With HSE06, we obtain for Sc3AlO6 in R-3 (temperature: 300) a lattice thermal conductivity (LTC) along the highest-LTC direction, HSE06-BTE, 300 K of 17.85 W m-1 K-1, an average lattice thermal conductivity without isotope scattering at 300 K from the Boltzmann transport equation using HSE06 of 17.20 W m-1 K-1, a fraction of the scattering of heat-carrying phonons arising from four-phonon (4ph) processes in an HSE06 Boltzmann transport calculation at 300 K of 2.2 %, a mean free path above which phonons carry half of the heat at 300 K (Boltzmann transport, HSE06) of 57.9 nm, an aa component of the lattice thermal conductivity tensor at 300 K (phonon Boltzmann equation, DFT-HSE06) of 17.85 W m-1 K-1 and a HSE06-BTE κ<sub>l</sub> ∥ b at 300 K of 17.85 W m-1 K-1. With HSE06, we obtain for Ca6HfO8 in Fm-3m (temperature: 300) a lattice thermal conductivity (LTC) along the highest-LTC direction, HSE06-BTE, 300 K of 6.86 W m-1 K-1, an average lattice thermal conductivity without isotope scattering at 300 K from the Boltzmann transport equation using HSE06 of 6.94 W m-1 K-1, a fraction of the scattering of heat-carrying phonons arising from four-phonon (4ph) processes in an HSE06 Boltzmann transport calculation at 300 K of 4.3 %, a mean free path above which phonons carry half of the heat at 300 K (Boltzmann transport, HSE06) of 47.9 nm, an aa component of the lattice thermal conductivity tensor at 300 K (phonon Boltzmann equation, DFT-HSE06) of 6.86 W m-1 K-1 and a HSE06-BTE κ<sub>l</sub> ∥ b at 300 K of 6.86 W m-1 K-1.